DFT results

When Zr3Hf3GeSi2 [P-62m] is calculated with LAK, the density of states within about 0.2 eV of the Fermi level is 0.439 states/eV per atom.

When Sn4C2TeSe [P-6m2] (at 9 GPa) is calculated with PET-OMAD-S (machine-learned potential), the volume is 18.1 Å³ per atom.

When orthorhombic ordered PbGe0.4Sn0.6 [Imm2, orthorhombic] (-1% biaxial strain parallel to (010)) is calculated with r²SCAN, the density of states within about 0.2 eV of the Fermi level is 0.182 states/eV per atom, the energy relative to the unstrained cell is 1.634 meV/atom and the mean in-plane stress, positive in tension is -0.626 GPa.

When tetragonal Mo3V2 [P4/mmm, tetragonal] is calculated with GGA-PBEsol, the density of states within about 0.2 eV of the Fermi level is 0.638 states/eV per atom.

When rhombohedral Sc4SeS2 [R-3m, rhombohedral] is calculated with rVV10, the energy of formation is -1.59 eV per atom.

We ran HISS on tetragonal NiPd5Si3 [I-4m2, tetragonal] and found that its volume is 14.6 Å³ per atom.

We ran GGA-PBEsol on tetragonal LuScSi [I4/mmm, tetragonal] and found that its density is 6.523 g/cm³, its mean distance to the nearest neighbour is 2.850 Å, its lattice constant a is 4.107 Å, its lattice constant c is 14.97 Å and its mean distance from the Lu site to its 5 nearest neighbours is 2.961 Å.

We ran GLLB-SC on Mg4CdHgTe6 [P1] and found that its calculated smallest direct gap is 2.689 eV.

When monoclinic CaGa4O7 [C2/c, monoclinic] (+2.4% axial strain along [100] at fixed cross-section) is calculated with GGA-PBEsol, the mean electron mass is 0.35 electron masses.

We ran mBEEF on orthorhombic WAs [Cmcm, orthorhombic] and found that its density of states within about 0.4 eV of the Fermi level is 0.546 states/eV per atom.

When orthorhombic In5B2P5As2 [Imm2, orthorhombic] is calculated with SevenNet-0+D3(BJ) (machine-learned potential), the volume is 21.1 Å³ per atom.

We ran N12 on cubic BeCu3O4 [P-43m, cubic] (remark: without LO-TO splitting) and found that its top optical phonon is 763 cm⁻¹.

We ran GGA-PBEsol on monoclinic CuAl6 [C2/m, monoclinic] (under 5 GPa) and found that its volume is 14.7 Å³ per atom.

When orthorhombic Zr3Pd2Cu [Cmmm, orthorhombic] is calculated with SevenNet-l3i5 (machine-learned potential) (remark: doubtful: it relaxed to a cell whose proportions differ from the given one's by over 8%), the bulk modulus is 137 GPa.

We ran PET-OMat-S (machine-learned potential) on monoclinic HgZn3SSe3 [Cm, monoclinic] and found that its lowest optical phonon at the zone centre (negative if imaginary) is 28.87 cm⁻¹.

We ran MACE-MPA-0 (machine-learned potential) on Rb4IrS4 [C2/m] (remark: not the ground state; without LO-TO splitting) and found that its top optical phonon is 351 cm⁻¹.